According to LAK ΔSCF on r2SCAN geometries, an O atom (of a hydroxyl; neighbours Zn at 2.03 Å (which has 4 O), Zn at 2.05 Å (4 O), In at 2.15 Å (5 O); H at 0.969 Å; 0.97 Å from the defect) at an O vacancy holding two H (charge +2; as one H on metal and a hydroxyl; the missing O was bonded to 2 Ga and 1 Zn; nearest metals Ga at 1.8 Å, Zn at 2.0 Å, Ga at 2.7 Å, Zn at 3.1 Å and Zn at 3.6 Å) in a-InGaZnO4 at a low density of 5.24 g/cm³ (remark: a learned potential made the glass; without the cell's charged background, about 0.2 eV higher per unit of positive charge) has an O 1s BE shift vs. mean O BE of the defect-free film of 2.08 eV.

According to ωB97X-D3(BJ), the product complex of the gas-phase protolysis Ni(CH2CHCH2)Cp + HCl → Ni(CH2CHCH2)Cl + CpH (singlet) has a H–C distance (bond formed in the reaction) of 1.10 Å and a H–C Mayer BO (bond made in the reaction) of 0.91.